{"formula": "c-BN", "case": "complex formed by substitutional carbon on the boron site and a boron vacancy, charge +1, spin 3/2, about Cs symmetry, nucleus: N with 3 B at 1.52 to 1.53 Å, 2.81 Å from the atom with the most spin, mean of 2 alike", "xc": "HSE", "¹⁴N Fermi contact hyperfine constant [MHz]": 16.7, "nitrogen-14 anisotropic hyperfine parameter (A∥ − a)/2 [MHz]": 11.6, "¹⁴N NQCC [MHz]": 2.63, "electric field gradient asymmetry parameter": 0.03, "Voronoi spin population of the atom [electrons]": 0.659, "s-projected spin magnetization within the atom's PAW sphere [electrons]": 0.026}
{"formula": "2H-AlN", "case": "complex formed by substitutional lithium on the aluminum site and substitutional yttrium on the aluminum site, charge -1, spin 1/2, about Cs symmetry, nucleus: N with 3 Al at 1.82 to 1.84 Å and 1 Li at 1.95 Å, 3.08 Å from the atom with the most spin, mean of 2 alike", "xc": "HSE", "¹⁴N Fermi contact hyperfine constant [MHz]": 5.53, "nitrogen-14 anisotropic hyperfine parameter (A∥ − a)/2 [MHz]": 3.27, "Voronoi spin population of the atom [electrons]": 0.061, "s-projected spin magnetization within the atom's PAW sphere [electrons]": 0.003, "atomic p spin population ρ_p (PAW sphere) [electrons]": 0.044}
{"formula": "alpha-GaN", "case": "complex formed by substitutional arsenic on the nitrogen site and fluorine at an interstitial site, charge 0, spin 1/2, about Cs symmetry, nucleus: N with 4 Ga at 1.92 to 1.98 Å, 3.17 Å from the atom with the most spin", "xc": "r²SCAN on HSE06 geometries", "remark": "this charge is never the stable one; in a test radical the isotropic part was over 25% off the all-electron value", "¹⁴N Fermi contact hyperfine constant [MHz]": 18.7, "nitrogen-14 anisotropic hyperfine parameter (A∥ − a)/2 [MHz]": 5.54}